{"formula": "Eu2Nb2O7", "sg": "No. 12", "xc": "r2SCAN shifted to the HSE06 gap", "onset of direct absorption at 10 per μm [eV]": 1.35, "efficiency of an ideal solar cell 0.5 μm thick by direct absorption [%]": 30.1}
{"formula": "Sc4Rh2PdZn", "sg": "R-3m", "xc": "DFT-r2SCAN", "field gradient Vzz (Zn) [×10²¹ V/m²]": 0.00}
{"formula": "K4Pu3HfS8", "sg": "No. 166", "xc": "r2SCAN+rVV10", "plasma frequency [eV]": 0.56, "rms Fermi velocity [×10⁵ m/s]": 0.74, "resistivity times mean free path [×10⁻¹⁶ Ω m²]": 150, "lowest plasma frequency [eV]": 0.37, "highest plasma frequency [eV]": 0.63, "resistivity times mean free path along best axis [×10⁻¹⁶ Ω m²]": 116}
{"formula": "Ba2InNpS6", "sg": "P21/c", "xc": "r2SCAN+rVV10", "formation energy [eV per atom]": -1.74}
{"formula": "La2NiIn8", "sg": "No. 123", "xc": "DFT-r2SCAN", "reflectance (450 nm) [%]": 65, "reflectance (550 nm) [%]": 69, "reflectance (633 nm) [%]": 67, "reflectance (650 nm) [%]": 67}
{"formula": "YPu2F8", "sg": "No. 12", "xc": "DFT-HSE06", "computed gap of one spin [eV]": 8.98}
{"formula": "CaMg2Pd4Sn", "sg": "No. 166", "xc": "DFT-r2SCAN", "formation energy [eV per atom]": -0.65}
{"formula": "Mg6In2Ga", "sg": "No. 189", "xc": "DFT-r2SCAN", "bulk modulus [GPa]": 48}
{"formula": "LaRu2Ga2C", "sg": "No. 123", "xc": "DFT-r2SCAN", "elastic constant (C11) [GPa]": 329, "elastic constant (C12) [GPa]": 135, "elastic constant (C13) [GPa]": 80.1, "elastic constant (C33) [GPa]": 223, "elastic constant (C44) [GPa]": 83.2, "elastic constant (C66) [GPa]": 135}
{"formula": "Ba2Sr2Bi2O", "sg": "I4/mmm", "xc": "DFT-HSE06", "computed band gap [eV]": 0.97}
{"formula": "CsBrF2", "sg": "No. 166", "xc": "DFT-r2SCAN", "volume [Å³ per atom]": 31.0}
{"formula": "CsKFe2I8", "sg": "C2/m", "xc": "r2SCAN+U+rVV10", "formation energy [eV per atom]": -0.74}
{"formula": "BaRe2O8·H2O", "sg": "P-1", "xc": "DFT-r2SCAN", "electrons per atom (filled shells, Ba 5p)": 5.9, "band centre from the valence band top (filled shells, Ba 5p) [eV]": -9.46, "electrons per atom (filled shells, Re 5d)": 3.9, "band centre from the valence band top (filled shells, Re 5d) [eV]": -4.02, "electrons per atom (filled shells, O 2p)": 4.8, "band centre from the valence band top (filled shells, O 2p) [eV]": -1.95}
{"formula": "LaPt2Zn9", "sg": "No. 141", "xc": "DFT-r2SCAN", "unscreened plasma energy of free electrons [eV]": 3.12, "least unscreened plasma energy over polarisations [eV]": 3.01, "lowest plasmon [eV]": 12.78, "plasmonic quality −ε1/ε2 at 633 nm": 0.39, "sunlight absorbed by an opaque piece [%]": 34, "daylight through a 10 nm film [%]": 23}
{"formula": "Sr2Pt4SnBi3", "sg": "No. 115", "xc": "r2SCAN+rVV10", "unscreened plasma energy of free electrons [eV]": 4.13, "least unscreened plasma energy over polarisations [eV]": 2.37, "lowest plasmon [eV]": 11.66, "plasmonic quality −ε1/ε2 at 633 nm": 0.27, "sunlight absorbed by an opaque piece [%]": 42, "daylight through a 10 nm film [%]": 34}
{"formula": "Lu3TlN", "sg": "No. 221", "xc": "DFT-r2SCAN", "volume [Å³ per atom]": 20.2}
{"formula": "CaLaNi2Ga4", "sg": "No. 38", "xc": "DFT-r2SCAN", "interband ε2 (0.5 eV)": 78, "interband ε2 (0.75 eV)": 44, "interband ε2 (1 eV)": 28, "interband ε2 (1.25 eV)": 23, "interband ε2 (1.5 eV)": 19, "interband ε2 (2 eV)": 14}
{"formula": "ZrIrGa", "sg": "Pnma", "xc": "DFT-r2SCAN", "mean Bader charge (Zr) [e]": 1.71, "mean Bader charge (Ir) [e]": -1.91, "mean Bader charge (Ga) [e]": 0.20}
{"formula": "VNi2Pd", "sg": "No. 139", "xc": "DFT-r2SCAN", "absorption of a small sphere in water (400 to 700 nm) [μm²/μm³]": 7.1, "absorption of a small sphere in water (700 to 1350 nm) [μm²/μm³]": 2.5}
{"formula": "AcS2", "sg": "No. 14", "xc": "r2SCAN+rVV10", "field gradient Vzz (Ac) [×10²¹ V/m²]": -14.6, "field gradient's asymmetry (Ac)": 0.81}
{"formula": "Pt3Ag2", "sg": "No. 139", "xc": "DFT-r2SCAN", "colour CIELAB (L*)": 86, "colour CIELAB (a*)": -1, "colour CIELAB (b*)": 6, "colour CIELAB (C*)": 6}
{"formula": "TaNb5", "sg": "No. 65", "xc": "DFT-r2SCAN", "unscreened plasma energy of free electrons [eV]": 8.25, "least unscreened plasma energy over polarisations [eV]": 7.83, "lowest plasmon [eV]": 10.37, "plasmonic quality −ε1/ε2 at 633 nm": 0.11, "sunlight absorbed by an opaque piece [%]": 31, "daylight through a 10 nm film [%]": 25}
{"formula": "Na2Li3FeO4", "sg": "No. 58", "xc": "DFT-HSE06", "computed least direct gap [eV]": 4.32}
{"formula": "Zr2Zn3", "sg": "No. 63", "xc": "DFT-r2SCAN", "resistivity times mean free path along worst axis [×10⁻¹⁶ Ω m²]": 57.1}
{"formula": "ScCu2Zn4", "sg": "No. 139", "xc": "DFT-r2SCAN", "width of hyperbolic range [eV]": 0.00, "mean interband ε2 from 800 to 2500 nm": 34}
{"formula": "PdCuSn2", "sg": "No. 164", "xc": "DFT-r2SCAN", "interband ε2 (0.5 eV)": 51, "interband ε2 (0.75 eV)": 43, "interband ε2 (1 eV)": 36, "interband ε2 (1.25 eV)": 25, "interband ε2 (1.5 eV)": 23, "interband ε2 (2 eV)": 24}
{"formula": "K2Tl3Cl5", "sg": "No. 12", "xc": "r2SCAN+rVV10", "formation energy [eV per atom]": -1.58}
{"formula": "Sc6FeSn2", "sg": "No. 189", "xc": "DFT-r2SCAN", "colour CIELAB (L*)": 74, "colour CIELAB (a*)": -1, "colour CIELAB (b*)": 3, "colour CIELAB (C*)": 4}
{"formula": "Ti2Fe2Co2InGa", "sg": "P-4m2", "xc": "DFT-r2SCAN", "bulk modulus [GPa]": 140}
{"formula": "Sc3Zn2Al4", "sg": "C2/m", "xc": "DFT-r2SCAN", "field gradient Vzz (Zn) [×10²¹ V/m²]": 4.35, "field gradient's asymmetry (Zn)": 0.12, "quadrupole coupling size (Zn) [MHz]": 12.8, "highest NQR line (Zn) [MHz]": 3.84}
{"formula": "SrIrPdGa2", "sg": "No. 119", "xc": "DFT-r2SCAN", "wavelength (dip in reflectance) [nm]": 740, "reflectance (dip in reflectance) [%]": 54}
{"formula": "FeTiO3", "sg": "No. 63", "xc": "r2SCAN+U", "electron density of states mass [m_e]": 2.9, "effective density of conduction states at 300 K [per cm³]": 1.3e+20, "distance to the next conduction band of its spin [eV]": 0.03, "hole mass [m_e]": 26, "hole density of states mass [m_e]": 22, "effective density of valence states at 300 K [per cm³]": 2.5e+21}